First-principles data

Within r2SCAN+rVV10, a slab model of the orthorhombic Pbcn ZrO2 (010) surface (free-standing, 6 cation layers) (1 adsorbed H2O per face per 26 Å² surface unit cell, indices based on a 5.0 × 5.6 × 5.2 Å unit cell) (remark: not checked against measurements; the Pbcn crystal isn't quite a minimum; the bare film is only metastable; it may have no barrier to the lower form; sensitive to the arrangement of H; only metastable) is found to have a ΔIP vs. bare film (bulk VBM reference, mean of both surfaces) of 2.38 eV.